Calculated properties

* CLa14O7Sb8 (space group P4bm): r2SCAN+rVV10 DOS at the Fermi level (SOC included) 0.12 per eV per atom